Calculated properties

crystal  space group  functional  remark  energy of formation [eV per atom]
NiAl2  Immm  RPA@r2SCAN  doubtful: it includes the strain energy of another functional's geometry  -0.4
BaRh2Ge2  I4/mmm  r²SCAN  -  -0.8
SrIn2S4  I422  HSE  doubtful: it includes the strain energy of another functional's geometry  -1.1
TiTaMg2  P4/mmm  r2SCAN+rVV10  -  0.3
Mo2CuAl9  P312  PET-MAD-S 1.6 (machine-learned potential)  -  -0.2
Zr8Fe3Ni  P422  BLYP  doubtful: it includes the strain energy of another functional's geometry  -0.2
Ti6As  P-31m  HSE  -  -0.2
ordered Cd0.5Zn0.5S  Pmn21  LDA  -  -0.8
AuPd2In3  P4/mmm  HSE  -  -0.5
LaRu2Al2  I4/mmm  rMS-RPBEl  -  -0.4
Zr3Ti3Zn2Si  P-62m  mBEEF  doubtful: it relaxed to a cell whose proportions differ from the given one's by over 8%  -0.3
AlInGaBSb4  Pm  GGA-PBEsol  -  0.1
ScAg2Si2  I4/mmm  vdW-DF-C09  -  -0.3
ordered Ba0.2Sr0.8  R-3m  LDA  -  0.0
ordered InP0.8Sb0.2  I-4m2  LDA  doubtful: it includes the strain energy of another functional's geometry  -0.2
SrPt2Ag3  P6/mmm  r²SCAN  -  -0.3
SnSbSe  Pmn21  GGA-PBEsol  -  -0.1
FePb  P6/mmm  r2SCAN+rVV10  -  0.3
AlPt2Zn2Ga2  R-3m  SCAN  doubtful: it includes the strain energy of another functional's geometry  -0.6
CuSnP2  I-42d  GGA-PBEsol  -  0.0
YScCuIn  F-43m  r²SCAN  -  -0.4
BaLu2Se3  P-3m1  optB88-vdW  -  -1.9
TaCoRh  C2/m  BEEF-vdW  -  -0.3
NbZrTa2N4  Pmm2  HSE  doubtful: it includes the strain energy of another functional's geometry  -1.3